Crystal, Space group, Functional, Elastic constant C11 [GPa], Elastic constant C12 [GPa], Elastic constant C13 [GPa], Elastic constant C22 [GPa], Elastic constant C23 [GPa], Elastic constant C33 [GPa]
Li3FeO4, P2/c, r2SCAN+U, 196, 41.7, 46.2, 217, 46.9, 248
ZrPtSi, Pnma, r²SCAN, 309, 140, 123, 304, 133, 367